We ran LDA on a neutral gallium vacancy defect (site 6 of 7) in Ga7P6Sb [R3m, #160] (42 atoms per supercell) (remark: doubtful: the moment doesn't fit the electron count, so bands are partly filled on this k-mesh) and found that its calculated occupied-unoccupied gap is 0.000 eV. When P substituting for S in Cu2ZnSnSSe3 [P1] (1 in 4) is calculated with PBEsol, the calculated occupied-unoccupied gap is 0.000 eV. We ran HSE06 on Nb substituting for Si in β-MoSi2 [P6222] (1 in 18) and found that its calculated occupied-unoccupied gap is 0.000 eV. When N substituting for O in K2LaO6I [Fm-3m] (16.7% N) is calculated with PBEsol, the calculated occupied-unoccupied gap is 0.000 eV. When a neutral indium vacancy defect (6-fold site) in CsIn3 [F222, #22] (24 atoms per supercell) is calculated with MS0 (remark: doubtful: a label or description may not fit the structure that was computed), the calculated occupied-unoccupied gap is 0.000 eV. We ran r2SCAN on Si2Sn [P2/m, #10] and found that its calculated occupied-unoccupied gap is 0.153 eV. We ran PBEsol on a neutral aluminum-on-indium antisite defect (site 4 of 4) in AlIn2PSb2 [P3m1, #156] (48 atoms per supercell) and found that its calculated occupied-unoccupied gap is 0.000 eV. When In substituting for Cd (site 2 of 2) in Cd2HgS3 [P3m1] (25% In) is calculated with LDA, the calculated occupied-unoccupied gap is 0.000 eV. We ran HISS on a selenium atom occupying a sulfur lattice site (site 1 of 3) in wurtzite-stannite copper zinc tin sulfide (substituted fraction x = 1/16) and found that its calculated occupied-unoccupied gap is 1.659 eV. We ran r2SCAN+rVV10 on a neutral sulfur vacancy defect (next to 1 Mn) in MnS6Te2 [C2/m, #12] (27 atoms per supercell) and found that its calculated occupied-unoccupied gap is 0.038 eV. We ran HSE06+D3(BJ) on Cl substituting for S (site 3 of 3) in Hg6S5Te [C2] (1 in 15) and found that its calculated occupied-unoccupied gap is 0.000 eV. When stannite CZTSe is calculated with HISS, the calculated occupied-unoccupied gap is 1.019 eV. We ran DD-r2SCANH on a silver atom occupying a copper lattice site (site 2 of 2) in Cl6Cu2Sn [R3, #146] (substituted fraction x = 1/8) and found that its calculated occupied-unoccupied gap is 2.878 eV. We ran HSE06 on a lead atom occupying a silver lattice site (site 1 of 2) in Ag2AlS4Tl [I-4, #82] (substituted fraction x = 1/8) and found that its calculated occupied-unoccupied gap is 0.000 eV. We ran PBEsol on Fe substituting for Ag in Ag2CdGeS4 [Pmn21] (1 in 8) and found that its calculated occupied-unoccupied gap is 0.000 eV. When a mercury atom occupying a silver lattice site in Ag2CdS3SeSn [Cm, #8] (substituted fraction x = 1/8) is calculated with PBEsol, the calculated occupied-unoccupied gap is 0.000 eV. We ran r2SCAN+rVV10 on a neutral As vacancy (site 3 of 3) in In5Ga2P4As3 [Cm] (42-atom cell) (remark: doubtful: the moment doesn't fit the electron count, so bands are partly filled on this k-mesh) and found that its calculated occupied-unoccupied gap is 0.000 eV. When a sulfur atom occupying a tellurium lattice site (site 2 of 2) in ordered Cd0.5Hg0.5Se0.25Te0.75 [Amm2, #38] (substituted fraction x = 1/12) is calculated with PBEsol, the calculated occupied-unoccupied gap is 0.000 eV. When Ge8RuSi7 [Cm, #8] (two solute atoms near each other) is calculated with r2SCAN, the calculated occupied-unoccupied gap is 0.049 eV. When a sulfur atom occupying a phosphorus lattice site (site 2 of 3) in Cu4P3Se4 [P-1, #2] (substituted fraction x = 1/12) is calculated with DD-r2SCANH, the calculated occupied-unoccupied gap is 1.066 eV, the total spin moment per cell is 1 Bohr magnetons and the maximum spin magnetic moment on a single atom is 0.440 Bohr magnetons. We ran PBEsol on a neutral fluorine vacancy defect (site 1 of 3) in F8Mn3Zn [C222, #21] (36 atoms per supercell) (remark: not the ground state) and found that its calculated occupied-unoccupied gap is 0.558 eV. When neutral hydrogen at an interstitial site in Ba3O9Sc2W [P-3m1, #164] (30 atoms per supercell) is calculated with HSE06, the calculated occupied-unoccupied gap is 0.000 eV. When a platinum atom occupying a selenium lattice site (site 2 of 2) in gallium(II) selenide [P-6m2, #187] (doped with 25% platinum) is calculated with r2SCAN+rVV10 (remark: doubtful), the calculated occupied-unoccupied gap is 0.000 eV. We ran LDA on C5GeSi5Sn [P2, #3] and found that its calculated occupied-unoccupied gap is 0.043 eV.